Crystal  Case  Theory  Remark  Initial-state part of the C 1s shift (relative to C bonded to 3 H and Si in gaseous SiMe3(NHSiMe3), after adding the adsorbate-free surface's work function) [eV]
clean c-TaN(100) with a distorted structure  C atom (in C3H10NSi; bonded to 3 H and Si; one of 2 alike) of reacted SiMe3(NHSiMe3) (split into C3H10NSi (on Ta) and C3H9Si (on Ta)), coverage 0.65 per nm²  r2SCAN ΔSCF on r2SCAN+rVV10 geometries  not checked against measurements; the thin slab distorts; the surface is metastable, as it has a lower form; the slab is probably too thin, so it may be 0.4 eV off; other products may be lower  0.18